At the HSE06+D3(BJ) level, ZrNBr (space group R-3m) shows a calculated minimum direct band gap of 3.082 eV.